Simulation summary

crystal & symmetry & method & compression modulus [GPa] \\
\hline
tetragonal ZnHfMg & I4mm & PBEsol & 78 \\
tetragonal Zr$_{2}$Ge & I4/mcm & HSE06 & 130 \\
cubic GaCo$_{4}$Nb & F-43m & HSE06 & 244 \\
YAgSe2 & P3m1 & PBEsol & 63 \\
rhombohedral Mo$_{6}$Ta & R-3m & PET-OMat-S (machine-learned potential) & 242 \\
orthorhombic Cd$_{2}$ZnAl$_{3}$La$_{6}$ & Cmmm & HSE06 & 48 \\
rhombohedral AuTi$_{2}$C & R-3m & MACE-MPA-0 (machine-learned potential) & 140 \\
RbTlO2 & R3m & PBEsol & 78 \\
hexagonal Ga$_{3}$Ru$_{2}$Y & P6/mmm & PBEsol & 144 \\
tetragonal Al$_{4}$Ta$_{2}$Hf & I4/mmm & PBEsol & 145 \\
monoclinic Al$_{2}$In$_{2}$N$_{3}$Sb & Pm & PET-OMat-S (machine-learned potential) & 90 \\
B4As3P & Cm & PET-OMAD-S (machine-learned potential) & 137 \\
BaPdGa3 & I4mm & MACE-MPA-0 (machine-learned potential) & 48 \\
rhombohedral AuBa$_{2}$As & R-3m & AM05 & 26 \\
rhombohedral Sn$_{5}$InNi$_{6}$ & R32 & PBEsol & 126 \\
BaAgInGa2 & Imm2 & MACE-MPA-0 (machine-learned potential) & 39 \\
trigonal Ga$_{3}$PAsSb & P3m1 & PBEsol & 65 \\
monoclinic Mo$_{2}$WSTe$_{5}$ & Cm & rVV10 & 40 \\
HfTi3Mo2Pt2 & I4mm & PBEsol & 196 \\
tetragonal Ga$_{2}$SrB$_{2}$N & I4/mmm & HSE06 & 100 \\
Mg2Cd2BeTe5 & R3m & PBEsol & 41 \\
In4Ga2AlAsSb6 & Cm & PBEsol & 48 \\
cubic CoNb$_{3}$ & Fm-3m & LDA & 214 \\
orthorhombic NiRhMo$_{2}$ & Pmmm & PBEsol & 279 \\
orthorhombic MgLi$_{2}$I$_{4}$ & Cmmm & PET-OMAD-S+D3(BJ) (machine-learned potential) & 23 \\
trigonal ordered LiBa$_{0.5}$Ca$_{0.5}$Sb & P-3m1 & PBEsol & 37 \\
rhombohedral NiTiSi$_{4}$ & R-3m & PET-OMAD-S (machine-learned potential) & 137 \\
tetragonal CuCsC$_{2}$ & P4/mmm & rev-vdW-DF2 & 29 \\
cubic Al$_{2}$NiRu & Fm-3m & r²SCAN & 200 \\
tetragonal ordered Cs$_{0.5}$Rb$_{0.5}$InO$_{2}$ & I-4 & MACE-MPA-0 (machine-learned potential) & 40 \\
cubic Ni$_{7}$Rh & Fm-3m & PBEsol & 232 \\
monoclinic ordered K$_{1.5}$Na$_{0.5}$N$_{2}$Cl & Cm & PET-MAD-S 1.6 (machine-learned potential) & 20 \\